DFT results

At the mTASK level, O8 Si1 Sr6 in Fm3̄m shows an average electron effective mass of 0.53 m_e.
According to PBEsol+D3(BJ), MgCd2Cl6 in C2/m has an average electron effective mass of 0.78 m_e.
At the HSE level, Hg1 Mg3 Se3 Te1 in P3m1 shows an average electron effective mass of 0.15 m_e.
At the r2SCAN+rVV10 level, S6 Sn1 Ti1 Zr1 in P3m1 (remark: doubtful) shows an average electron effective mass of 0.96 m_e.
According to MS0, Al1 In1 Mg1 O4 in R3m has an average electron effective mass of 0.32 m_e.
At the GGA-PBEsol level, Cd5 S1 Se3 Te1 in Imm2 shows an average electron effective mass of 0.05 m_e.
According to r2SCAN+D3(BJ), Br2 Gd1 H1 in P6₃/mmc (remark: doubtful) has an average electron effective mass of 9.09 m_e.
According to GGA-PBEsol, Cd3SSeTe in Imm2 has an average electron effective mass of 0.06 m_e.